DFT results

r2SCAN+rVV10//rev-vdW-DF2 run on NH3* + O* -> NH2* + OH* on Mo (110) (remark: not checked against measurements) finished: reaction energy (each species adsorbed separately) = 0.26 eV
r2SCAN+rVV10//rev-vdW-DF2 run on SiBr3* → SiBr2* + Br* on the Si-terminated Mo3Si(110) surface (remark: not checked against measurements) finished: reaction energy (each species adsorbed separately) = -0.02 eV
optB88-vdW//rev-vdW-DF2 run on CHCCHCCCHCHO* + O* -> CHCCHCCCHCO* + OH* on Ru (10-11) (remark: not checked against measurements) finished: reaction energy (each species adsorbed separately) = 0.04 eV
r2SCAN+rVV10 run on GaN(0001)-(2×2):H with N adatoms, reaction H* + H* → H2(g) (recombinative desorption) at an adatom and the nearest rest atom (N-H and Ga-H), surface supercell of 1.05 nm² (remark: not checked against measurements) finished: reaction energy (to the separated products) = 3.05 eV, reaction energy (to the adsorbed products, before desorption) = 2.87 eV, desorption energy of the gaseous product = 0.17 eV
HSE06-D3(BJ)//r2SCAN+rVV10 run on methylated amorphous SiO2 with 2.8 Si-CH3/nm² and 1.4 OH/nm² (model of SiOCH), reaction [C4H10O3P]* + Ru(PhEt)(Et-chd) → [C4H10O3P]Ru(PhEt)* + Et-chd (Ru(PhEt)(Et-chd) = (1-ethyl-1,4-cyclohexadiene)(ethylbenzene)ruthenium) at a full inhibitor layer of butylphosphonic acid (bound by BuPO3H2 + OH* → PC4H10O3* + H2O; 0.7 per nm²), supercell area of 1.45 nm² (remark: not checked against measurements; one patch of a glass that a learned potential made; the slab may have a lower form) finished: reaction energy (from the separated reactants to the separated products) = 2.45 eV
HSE06-D3(BJ)//r2SCAN+rVV10 run on clean stepped Si(001)-2×1 with rebonded SB steps, reaction H2O(g) → OH* + H* (dissociative adsorption) at two neighbouring rebonded atoms at a step's foot (bare Si and bare Si), surface supercell of 4.73 nm² (remark: not checked against measurements; a structure isn't fully relaxed; its electronic state is in doubt; the steps were kept buckled, though a level form with spins is lower in some methods) finished: reaction energy (from the separated reactants to the product) = -2.73 eV
RPBE//rev-vdW-DF2 run on the reaction Rh(CH2CHCH2)3* + H* → Rh(CH2CHCH2)2* + CH3CHCH2* on Al/Rh-terminated RhAl(110) (remark: this method puts whole depositions too far uphill) finished: reaction energy (each species adsorbed separately) = -1.59 eV
r2SCAN+rVV10//rev-vdW-DF2 run on SiI3CH2CHCH2* → CH2CHCH2* + SiI3* step on the Ni-terminated (100) facet of δ-Ni2Si, indexed with b < a < c (remark: not checked against measurements) finished: reaction energy (each species adsorbed separately) = -1.32 eV
RPBE//r2SCAN+rVV10 run on (110) surface of tungsten carrying 0.9 F per nm² on the terrace, etch step *W + *F → WF(g) (the W is an adatom, and takes F from the terrace), cell area 1.13 nm² (remark: not checked against measurements) finished: reaction energy (to the adsorbed product in its lowest form found) = -0.89 eV
rev-vdW-DF2 run on the reaction SiCl2OH* → SiCl2* + OH* on Si-terminated tetragonal MoSi2(112) (remark: not checked against measurements) finished: reaction energy (each species adsorbed separately) = -0.13 eV
RPBE//rev-vdW-DF2 run on bond scission in CH2NCH* to give CH2* and HCN* on NiSi(010) with a mixed Ni–Si termination (axis convention b < a < c) (remark: not checked against measurements) finished: reaction energy (each species adsorbed separately) = -0.41 eV
r2SCAN+rVV10//rev-vdW-DF2 run on reaction MoO* → Mo* + O* on Mo/N-terminated β-Mo2N(001) (remark: this method puts whole depositions too far uphill) finished: reaction energy (each species adsorbed separately) = 0.90 eV
ωB97M-V//r2SCAN+rVV10 run on fluorinated α-Al2O3(0001) with 15.3 F/nm², ligand transfer F* + Si(CH3)3(NMe2) → NMe2* + SiF(CH3)3, which hands NMe2 to a top Al atom (originally bonded to 3 O and 3 F), cell area 1.37 nm² (remark: not checked against measurements; a surface atom is also pulled from its site) finished: reaction energy (from the separated reactants to the adsorbed products, before desorption) = 1.41 eV
RPBE//rev-vdW-DF2 run on dissociation of adsorbed CH2N into adsorbed CH2 and N on Ir(111) (remark: not checked against measurements) finished: reaction energy (each species adsorbed separately) = 0.14 eV
rev-vdW-DF2//r2SCAN+rVV10 run on clean Cu(111), reaction SiH2(NEt2)2 → SiH(NEt2)2* + H* (SiH2(NEt2)2 = bis(diethylamino)silane), supercell area of 1.48 nm² (remark: not checked against measurements) finished: reaction energy (from the separated reactants to the adsorbed products, with the surface annealed) = -1.47 eV
RPBE//rev-vdW-DF2 run on Ta(CH3)Cl2* → Ta(CH3)Cl* + Cl* on the Al-terminated Al3Ta(110) surface (remark: this method puts whole depositions too far uphill) finished: reaction energy (each species adsorbed separately) = -0.02 eV
optB88-vdW//rev-vdW-DF2 run on Ti(CH3)Cl3(ads) → TiCl3(ads) + CH3(ads) on mixed-terminated (N/Ti) TiN(100) (remark: this method puts whole depositions too far uphill) finished: reaction energy (each species adsorbed separately) = 0.96 eV
rev-vdW-DF2 run on the reaction Al(N(CH3)2)F* → AlF* + N(CH3)2* on Al-terminated Al3Ti(110) (remark: this method puts whole depositions too far uphill) finished: reaction energy (each species adsorbed separately) = 0.42 eV
rev-vdW-DF2 run on reaction CF3C(O)2CHC(CF3)O* → hfac* + O* on Rh(211), hfac: hexafluoroacetylacetonate (remark: not checked against measurements) finished: reaction energy (each species adsorbed separately) = -0.83 eV
RPBE//rev-vdW-DF2 run on the reaction CH3N(CH2)CCH2* → CH2CN(CH2)CH2* + H* on Si-terminated NiSi2(111) (remark: not checked against measurements) finished: reaction energy (each species adsorbed separately) = 0.08 eV
HSE06-D3(BJ)//r2SCAN+rVV10 run on clean Ge(001)-2×1, strained by −1.5% in its plane, reaction BH3(g) → BH2* + H* (dissociative adsorption) at the two atoms of one dimer (bare Ge and bare Ge), 2.48 nm² cell (remark: not checked against measurements; other bonds change too) finished: reaction energy (from the separated reactants to the product) = -1.46 eV
rev-vdW-DF2//r2SCAN+rVV10 run on β-Si3N4(0001) with 6.0 Si-H and 6.0 NH per nm², reaction BuSH → SBu* + H* (by S-H scission, opening one of the surface's Si-N bonds; BuSH = butanethiol), 1.50 nm² cell (remark: not checked against measurements) finished: reaction energy (from the separated reactants to the adsorbed products) = 0.57 eV
optB88-vdW//rev-vdW-DF2 run on CH2CHC* dissociation to CHCHC* + H* on the (110) face of the γ phase of TiAl, Al-terminated (remark: not checked against measurements) finished: reaction energy (each species adsorbed separately) = -0.36 eV
optB88-vdW//r2SCAN+rVV10 run on amorphous TiO2 film surface with an areal OH density of 4.1/nm², reaction O-[C4H12NSi]* + MoCl5 → O-MoCl4* + [C4H12NSi]Cl* at a full inhibitor layer of bis(dimethylamino)dimethylsilane (bound by SiMe2(NMe2)2 + H* → SiC4H12N* + C2H7N; 2.0 per nm²), less one molecule per cell,, supercell area of 1.46 nm² (remark: not checked against measurements; one patch of a glass that a learned potential made) finished: reaction energy (from the separated reactants to the adsorbed products) = -0.95 eV
optB88-vdW//r2SCAN+rVV10 run on clean Co(0001), reaction Mo(MeCp)(CO)2(NO) → Mo(MeCp)(CO)(NO)* + CO* (Mo(MeCp)(CO)2(NO) = dicarbonyl(methylcyclopentadienyl)(nitrosyl)molybdenum), supercell area of 0.84 nm² (remark: not checked against measurements) finished: reaction energy (from the separated reactants to the adsorbed products) = -3.19 eV